{"formula": "4H-silicon carbide", "case": "Sc_Si–C_i, 4H polytype, charge -2, Cs symmetry, local vibrational mode: the highest of 3, mainly a stretch of C-C", "xc": "RPBE at r²SCAN's lattice", "harmonic frequency [cm⁻¹]": 1469}
{"formula": "otherwise H-covered Si(001)-2×1", "case": "gain peak (mostly the scissor of BH2 bonded to Ge and Si) in the infrared difference spectrum (after less before, reacting groups only, field normal to the surface, 20 cm-1 line width) of the step BH3(g) → BH2* + H* (at the two atoms of one dimer (bare Si and bare Ge)), 2.4 nm² cell", "xc": "r²SCAN+rVV10", "remark": "the product may have lower forms", "harmonic vibrational frequency [cm⁻¹]": 1076}